First-principles data

| crystal | space group | case | theory | remark | result |
|---|---|---|---|---|---|
| AlBN2 | Cm, No. 8 | biaxially strained by +0.8% in the (100) plane | DFT-LDA | - | elastic strain energy 1.972 meV atom⁻¹; direction-averaged in-plane stress σip (positive for tension) 4.503 GPa |
| AlCu6Sn | Pmm2, No. 25 | +3% uniaxial deformation along [001], cell otherwise fixed | SevenNet-0 (machine-learned potential) | - | elastic strain energy 4.852 meV atom⁻¹; uniaxial normal stress (compression negative) 3.719 GPa |
| AlCu3Ni2 | Pm, No. 6 | biaxially strained by +1.2% in the (001) plane | EAM (force field) | - | elastic strain energy 2.008 meV atom⁻¹; direction-averaged in-plane stress σip (positive for tension) 2.097 GPa |
| ordered In0.25Al0.75Sb | Pmm2, No. 25 | biaxially strained by -0.75% in the (100) plane | DFT (PBE) | - | elastic strain energy 1.085 meV atom⁻¹; direction-averaged in-plane stress σip (positive for tension) -0.726 GPa |
| Mg2O3Zn | Immm, No. 71 | biaxially strained by +3% in the (001) plane | CHGNet 0.3.0+D3(BJ) (machine-learned potential) | - | elastic strain energy 14.80 meV atom⁻¹; direction-averaged in-plane stress σip (positive for tension) 7.957 GPa |
| ordered Ni3Ge0.5Si0.5 | P4/mmm, No. 123 | biaxially strained by -3.6% in the (001) plane | PET-OMat-S (machine-learned potential) | - | elastic strain energy 30.80 meV atom⁻¹; direction-averaged in-plane stress σip (positive for tension) -13.19 GPa |
| graphite (C) | P63/mmc, No. 194 | (0001) biaxial strain, ε∥ = +1%, ε⊥ = 0 | optB88-vdW | - | elastic strain energy 6.369 meV atom⁻¹; direction-averaged in-plane stress σip (positive for tension) 11.41 GPa |
| zinc-blende HgSe | F-43m | +1.2% biaxial strain in the (111) plane | PBEsol+D3(BJ)-ATM | - | elastic strain energy 2.084 meV atom⁻¹; direction-averaged in-plane stress σip (positive for tension) 1.014 GPa |
| BaSrHf2O6 | P4/mmm | +1.5% biaxial strain in the (001) plane | DFT (PBEsol) | doubtful | elastic strain energy 7.278 meV atom⁻¹ |
| NiCu7 | C2/m | +2.4% biaxial strain in the (001) plane | PET-OMat-S (machine-learned potential) | - | elastic strain energy 10.95 meV atom⁻¹; direction-averaged in-plane stress σip (positive for tension) 5.896 GPa |
| CNNbZr | P4mm, No. 99 | biaxially strained by -3% in the (001) plane | DFT (PBE) | doubtful | elastic strain energy 47.21 meV atom⁻¹ |
| monoclinic CoGe | C2/m, No. 12 | (001) biaxial strain, ε∥ = +2.4%, ε⊥ = 0 | PET-MAD-S 1.6 (machine-learned potential) | - | elastic strain energy 15.53 meV atom⁻¹; direction-averaged in-plane stress σip (positive for tension) 7.493 GPa |
| AgCl4Sb | C2/m, No. 12 | biaxially strained by +2% in the (100) plane | vdW-DF-cx | - | elastic strain energy 2.311 meV atom⁻¹; direction-averaged in-plane stress σip (positive for tension) 0.677 GPa |
| BLaPt3 | P6/mmm, No. 191 | biaxially strained by -1.6% in the (0001) plane | DFT (PBEsol) | doubtful | elastic strain energy 5.498 meV atom⁻¹ |
| ordered InGa0.5Al0.5O3 | R3, No. 146 | (11-20) biaxial strain, ε∥ = +3%, ε⊥ = 0 | DFT (PBEsol) | doubtful | elastic strain energy 23.55 meV atom⁻¹ |
| ordered Sc0.5In0.5N | Cm, No. 8 | applied [001]–[010] shear of +1.2% | PET-OMAD-S (machine-learned potential) | - | elastic strain energy 0.242 meV atom⁻¹; shear stress component 0.427 GPa |
| HfS2Se2Sn | - | 2D form, ΔL/L0 = +2% along the in-plane direction orthogonal to a shortest lattice vector, other dimensions clamped | PET-OMAD-S (machine-learned potential) | - | elastic strain energy 2.871 meV atom⁻¹; in-plane uniaxial stress (+ tensile, − compressive) 1.115 N/m |
| Na3As-type AsRb3 | P63/mmc, No. 194 | biaxially strained by +1% in the (0001) plane | PBE+D4 | - | elastic strain energy 0.831 meV atom⁻¹; direction-averaged in-plane stress σip (positive for tension) 0.260 GPa |
| Br4Cd3Cl2 | P-1, No. 2 | biaxially strained by -2.4% in the (100) plane | MACE-MPA-0+D3(BJ) (machine-learned potential) | - | elastic strain energy 6.022 meV atom⁻¹; direction-averaged in-plane stress σip (positive for tension) -1.520 GPa |
| InAl2P3 | P3m1 | +1.2% shear strain between [0001] and [1-100] | GFN1-xTB (tight binding) | - | elastic strain energy 0.289 meV atom⁻¹; shear stress component 0.325 GPa |
| Nb3O8V | P2/m, No. 10 | (001) biaxial strain, ε∥ = -4.5%, ε⊥ = 0 | SevenNet-0 (machine-learned potential) | - | elastic strain energy 41.95 meV atom⁻¹; direction-averaged in-plane stress σip (positive for tension) -11.32 GPa |
| Hf2TiCN2 | I4mm | +1% biaxial strain in the (001) plane | MACE-MPA-0 (machine-learned potential) | - | elastic strain energy 4.091 meV atom⁻¹; direction-averaged in-plane stress σip (positive for tension) 5.686 GPa |
| CHfN4Ti4 | R3m, No. 160 | (0001) biaxial strain, ε∥ = -2.25%, ε⊥ = 0 | GFN1-xTB (tight binding) | - | elastic strain energy 17.28 meV atom⁻¹; direction-averaged in-plane stress σip (positive for tension) -14.27 GPa |
| Ga2PAs | Pm | -1.2% biaxial strain in the (010) plane | SevenNet-l3i5 (machine-learned potential) | - | elastic strain energy 2.591 meV atom⁻¹; direction-averaged in-plane stress σip (positive for tension) -1.573 GPa |